| formula | case | functional | remark | quadrupole interaction constant C_Q of the ⁷¹Ga nucleus [MHz] |
|---|---|---|---|---|
| amorphous InGaZnO4 of low density (5.53 g/cm³) | Ga atom (bonded to 4 O at 1.82 to 1.90 Å) (the higher in coupling of 2 such), defect-free, quenched sample 7 | r²SCAN with semicore states | such values missed their lab check; a learned potential made the glass | -20.3 |